compound, symmetry, case, theory, mean outward NN displacement Δr around the defect [Å], maximum host-atom displacement Δr_max [Å]
TiRuIrAl, Cmm2, "neutral Ir-on-Ti antisite, under +3.6% of biaxial strain in the (110) plane, 32-atom cell", PBEsol, -0.002, 0.147
indium gallium aluminum nitride InGa₃Al₂N₆, "P3m1, No. 156", "V_N× (site 4 of 6), 36-atom simulation cell", PBEsol, -0.013, 0.292
barium lanthanum aluminum silicide BaLaAl₂Si₂, "P6/mmm, No. 191", "Ba_La×, 36-atom simulation cell", PBEsol, 0.073, 0.093
barium zirconium tin oxide Ba₂ZrSnO₆, "Fm3̄m, No. 225", "V_O×, 40-atom simulation cell", PBE, -0.122, 0.385